{"formula": "La13Zn2", "sg": "P-1", "case": "neutral La interstitial, 30-atom cell", "xc": "GGA-PBEsol", "density of electronic states g(E) within roughly 0.4 eV on either side of the Fermi level [states/eV per atom]": 1.291}
{"formula": "Sr3NiAl3Ge2", "sg": "P-62m", "case": "Sn at the Al position (SnAl), x_Sn = 5.56%", "xc": "HISS", "density of electronic states g(E) within roughly 0.4 eV on either side of the Fermi level [states/eV per atom]": 0.296}
{"formula": "Cu4In3Sn", "sg": "Pmm2", "xc": "LDA", "density of electronic states g(E) within roughly 0.4 eV on either side of the Fermi level [states/eV per atom]": 0.318}
{"formula": "Mg3Sc2Au2Zn", "sg": "P-4m2", "case": "Ni substituting for Zn, 1 in 4", "xc": "r2SCAN+rVV10", "density of electronic states g(E) within roughly 0.4 eV on either side of the Fermi level [states/eV per atom]": 0.462}
{"formula": "LaRu2GeN", "sg": "Cmcm", "xc": "MS0", "density of electronic states g(E) within roughly 0.4 eV on either side of the Fermi level [states/eV per atom]": 0.493}
{"formula": "RhCu5", "sg": "Cmmm", "case": "neutral Rh antisite on the Cu site (RhCu) (site 3 of 3), 36-atom supercell", "xc": "r²SCAN", "density of electronic states g(E) within roughly 0.4 eV on either side of the Fermi level [states/eV per atom]": 0.593}
{"formula": "Sr2CoAuN", "sg": "P4/mmm", "case": "Fe at the Au position (FeAu), site fraction 1/6", "xc": "BEEF-vdW", "density of electronic states g(E) within roughly 0.4 eV on either side of the Fermi level [states/eV per atom]": 0.538, "spin polarization around the Fermi energy [%]": -11.00, "M_tot per cell [μB]": 2.824, "maximum local spin moment [μB]": 2.877}
{"formula": "Ca4Cd3HgGe4", "sg": "I-42m", "xc": "LDA", "density of electronic states g(E) within roughly 0.4 eV on either side of the Fermi level [states/eV per atom]": 0.294}
{"formula": "CoIrSi4", "sg": "P4/mmm", "case": "neutral Si antisite on the Co site (SiCo), 24-atom supercell", "xc": "GGA-PBEsol", "density of electronic states g(E) within roughly 0.4 eV on either side of the Fermi level [states/eV per atom]": 0.261}
{"formula": "NpTe", "sg": "Fm-3m", "xc": "GGA-PBEsol", "density of electronic states g(E) within roughly 0.4 eV on either side of the Fermi level [states/eV per atom]": 3.428, "spin polarization around the Fermi energy [%]": 87.01, "maximum local spin moment [μB]": 3.877}
{"formula": "Au2AgAlTe4", "sg": "I-42m", "case": "neutral Au-on-Te antisite, 32-atom cell", "xc": "MS-B86bl", "density of electronic states g(E) within roughly 0.4 eV on either side of the Fermi level [states/eV per atom]": 0.511}
{"formula": "Mg2Ag5Cu", "sg": "Pbam", "case": "Au at the Mg position (AuMg), site fraction 1/8", "xc": "r²SCAN", "density of electronic states g(E) within roughly 0.4 eV on either side of the Fermi level [states/eV per atom]": 0.268}
{"formula": "paramontroseite VO2", "sg": "Pnma", "case": "La at the vanadium position (La_V), site fraction 1/8", "xc": "SOGGA", "density of electronic states g(E) within roughly 0.4 eV on either side of the Fermi level [states/eV per atom]": 0.325, "spin polarization around the Fermi energy [%]": 75.29, "M_tot per cell [μB]": 5.999, "maximum local spin moment [μB]": 1.598}
{"formula": "MgRh2Zn3", "sg": "P21/m", "xc": "GGA-PBEsol", "density of electronic states g(E) within roughly 0.4 eV on either side of the Fermi level [states/eV per atom]": 0.385}
{"formula": "MoAl4", "sg": "Cm", "xc": "r2SCAN+D3(BJ)-ATM+SOC", "density of electronic states g(E) within roughly 0.4 eV on either side of the Fermi level [states/eV per atom]": 0.334}
{"formula": "Ta3Ru4Cu", "sg": "Pmmm", "case": "neutral Ru vacancy (next to 2 Cu, 6 Ru and 6 Ta), 32-atom cell", "xc": "HSE", "density of electronic states g(E) within roughly 0.4 eV on either side of the Fermi level [states/eV per atom]": 0.251}
{"formula": "ordered Sn0.125Ge0.5625Si0.3125", "sg": "Cm", "xc": "LDA", "density of electronic states g(E) within roughly 0.4 eV on either side of the Fermi level [states/eV per atom]": 0.080}
{"formula": "TaRuCuPt3", "sg": "R3m", "xc": "r²SCAN", "density of electronic states g(E) within roughly 0.4 eV on either side of the Fermi level [states/eV per atom]": 0.854, "highest phonon frequency at q = 0 for the cell used in the calculation [cm^-1]": 373.5}
{"formula": "orthorhombic Cu2GeSe3", "case": "Pb at the Ge position (PbGe), site fraction 1/5", "xc": "r2SCAN+rVV10", "density of electronic states g(E) within roughly 0.4 eV on either side of the Fermi level [states/eV per atom]": 0.243}
{"formula": "ScNb2O6", "sg": "P2_1/c", "xc": "GGA-PBEsol", "density of electronic states g(E) within roughly 0.4 eV on either side of the Fermi level [states/eV per atom]": 0.383}
{"formula": "CaYPt2", "sg": "Fm-3m", "case": "Au at the Pt position (AuPt), site fraction 1/16", "xc": "HSEsol", "density of electronic states g(E) within roughly 0.4 eV on either side of the Fermi level [states/eV per atom]": 0.384}
{"formula": "L12 Mn3Ge", "sg": "Pm-3m", "case": "Cu substituting for Ge, 1 in 8", "xc": "rMS-RPBEl", "density of electronic states g(E) within roughly 0.4 eV on either side of the Fermi level [states/eV per atom]": 0.926, "spin polarization around the Fermi energy [%]": -28.61, "M_tot per cell [μB]": 73.02, "maximum local spin moment [μB]": 3.113}
{"formula": "Ir8Rh2Co", "sg": "C2/m", "xc": "r2SCAN+rVV10", "density of electronic states g(E) within roughly 0.4 eV on either side of the Fermi level [states/eV per atom]": 0.979, "spin polarization around the Fermi energy [%]": 1.82, "maximum local spin moment [μB]": 1.905}
{"formula": "NbNiSn", "sg": "P6_3/mmc", "case": "neutral Sn vacancy (VSn), 36-atom supercell", "xc": "HSE", "density of electronic states g(E) within roughly 0.4 eV on either side of the Fermi level [states/eV per atom]": 0.490}